PBEsol on HSE06 geometries gives Al on Zr's site next to Al on Zr's site in monoclinic ZrO2 [P21/c] (charge -1, spin 1/2, about C1 symmetry, nucleus: Zr with 7 O at 2.03 to 2.33 Å, 2.22 Å from the atom with the most spin) (remark: this charge is never the stable one; the isotropic part lacks core polarization) a ⁹¹Zr dipolar hyperfine term T (A∥ = a_iso + 2T) of -1.55 MHz.